Compound	Space group	Case	Method	Result
CN₄Zr₅	No. 166	(101̄0) in-plane biaxial strain of +0.8%	PBEsol	lattice constant a 3.231 Å; lattice constant c 39.88 Å; density 7.191 g/cm³; mean distance to the nearest neighbour 2.280 Å; shortest distance from C to its first shell of neighbours 2.289 Å; longest distance from C to its first shell of neighbours 2.299 Å
Mo₂Si₆W	No. 21	-4.5% uniaxial strain parallel to [010]	PBEsol	lattice constant a 4.600 Å; lattice constant b 7.569 Å; lattice constant c 6.666 Å; density 7.789 g/cm³; mean distance to the nearest neighbour 2.513 Å; shortest distance from Mo to its first shell of neighbours 2.516 Å